First-principles data

Ti6Al2InN3 [C2/m] by r2SCAN → mean atomic volume 13.5 Å³/atom
Sn2GeSe3 [P3m1], +0.8% biaxial strain in the (11-20) plane by SOGGA11 (remark: doubtful: differences from other cells or methods may come from unequal k-meshes, smearings or other settings) → lowest optical phonon frequency at Γ (imaginary shown as negative) 76.38 cm-1